Computed values

According to r²SCAN+rVV10, a single adatom of W on Al(111) with one quarter of its top-layer sites taken by Ti (remark: the added element's arrangement is assumed) has a d_min(adatom–Al) at the saddle point of the lowest-energy hopping path of 2.54 Å, a perpendicular height at the transition state for the most favourable hop, referenced to the clean surface's highest atom of 1.81 Å and an unsigned Hirshfeld spin moment of the adatom in the transition state for the easiest hop of 3.41 μB.